DFT results

[DFT-r2SCAN] AgAu2Cd4 (space group R-3m, No. 166): states at the Fermi level = 0.29 per eV per atom
[DFT-r2SCAN] HfNiPd (space group Amm2, No. 38): states at the Fermi level = 0.37 per eV per atom
[DFT-r2SCAN] NbMoIrPt (space group Pmmm, No. 47): states at the Fermi level = 0.47 per eV per atom
[DFT-r2SCAN] Hf3Cu2Ge3 (space group Cmcm): states at the Fermi level = 0.43 per eV per atom
[DFT-r2SCAN] TiV2Ru5B2 (space group P4/mbm): states at the Fermi level = 0.24 per eV per atom
[DFT-r2SCAN] Sc2Ni3Si4 (space group Cmce): states at the Fermi level = 0.46 per eV per atom
[DFT-r2SCAN] ScMg4 (space group I4/mmm, No. 139): states at the Fermi level = 0.50 per eV per atom
[DFT-r2SCAN] CaNiAl3 (space group Pnma, No. 62): states at the Fermi level = 0.31 per eV per atom
[DFT-r2SCAN] Hf2Ti3N4 (space group P-3m1, No. 164): states at the Fermi level = 0.37 per eV per atom
[r2SCAN+rVV10] Y6ZnTe3S2 (space group C2/m, No. 12): states at the Fermi level = 0.36 per eV per atom
[DFT-r2SCAN] Mg2CuZn2 (space group Pmmn, No. 59): states at the Fermi level = 0.27 per eV per atom
[DFT-r2SCAN] Ca4Y3ScSe8 (space group R-3m, No. 166): states at the Fermi level = 0.43 per eV per atom
[DFT-r2SCAN] SrAg4In6 (space group P-6m2): states at the Fermi level = 0.38 per eV per atom
[DFT-r2SCAN] Ca3Mg2Zn7 (space group R-3m, No. 166): states at the Fermi level = 0.43 per eV per atom
[DFT-r2SCAN] Y6SiAs2Se3 (space group C2/m): states at the Fermi level = 0.28 per eV per atom
[DFT-r2SCAN] LaScZn3 (space group Cmcm, No. 63): states at the Fermi level = 0.74 per eV per atom